When the reaction CoCp(CO)2* → Co(CO)2* + (Cp)* on Co/Si-terminated CoSi(100) precovered with 1.9 (Cp) per nm² (1.56 nm² cell) is calculated with r2SCAN+rVV10//rev-vdW-DF2 (remark: the same calculation in rev-vdW-DF2 missed its lab check on clean surfaces' barriers; the energy of spin polarization is rev-vdW-DF2's; an adsorbed state may be short-lived; the barrier may be far too high, as the path may not begin at the reactant's lowest pose; the slab's lower magnetic state isn't used), the forward activation barrier from the adsorbed reactant is 0.91 eV.
When the reaction Al(C2H5)3* → Al(C2H5)2* + C2H5* on Al/Ni-terminated NiAl(110) precovered with 3.0 (EtCp) per nm² (1.64 nm² cell) is calculated with optB88-vdW//rev-vdW-DF2 (remark: the same calculation in rev-vdW-DF2 missed its lab check on clean surfaces' barriers; it may split as it lands), the forward activation barrier from the adsorbed reactant is 1.48 eV.
We ran RPBE//rev-vdW-DF2 on bond cleavage in adsorbed MoF2 yielding MoF* + F* on the Mo/Si termination of tetragonal MoSi2(110) and found that its forward activation barrier from the adsorbed reactant is 0.56 eV.
We ran rev-vdW-DF2 on the elementary step CHCCH* → CHC* + CH* on HfN(100) with mixed Hf/N termination (remark: this method missed its lab check; the saddle is mainly another motion than the bond's breaking) and found that its forward activation barrier from the adsorbed reactant is 2.36 eV.
When the reaction COH* → CO* + H* on Al/Ru-terminated RuAl(110) is calculated with r2SCAN+rVV10//rev-vdW-DF2 (remark: the same calculation in rev-vdW-DF2 missed its lab check; the slab's lower magnetic state isn't used), the forward activation barrier from the adsorbed reactant is 0.95 eV.
We ran optB88-vdW//rev-vdW-DF2 on cleavage of NH2* into NH* and H* on Rh(211) with 9.4 NH per nm² preadsorbed (1.07 nm² cell) (remark: the same calculation in rev-vdW-DF2 missed its lab check on clean surfaces' barriers) and found that its forward activation barrier from the adsorbed reactant is 1.72 eV, its reverse E_a relative to isolated adsorbed products is 0.82 eV and its coverage-induced shift of the transition-state energy from its clean-surface value, both relative to the gas phase is 1.25 eV.
We ran optB88-vdW//rev-vdW-DF2 on the loss of one H atom from adsorbed CH2CH2NH2 to the Co/Si-terminated CoSi2(110) surface, leaving CHCH2NH2* and H* (remark: the same calculation in rev-vdW-DF2 missed its lab check) and found that its forward activation barrier from the adsorbed reactant is 0.95 eV.
We ran rev-vdW-DF2 on the reaction Ir(hfac)(CO)2* → Ir(hfac)(CO)* + CO* on Ir(211) precovered with 7.7 NH per nm² (1.82 nm² cell, hfac: hexafluoroacetylacetonate) (remark: this method missed its lab check on clean surfaces' barriers; an adsorbed state may be short-lived; it may split as it lands; the top lies below the separated reactants or products) and found that its forward activation barrier from the adsorbed reactant is -0.04 eV.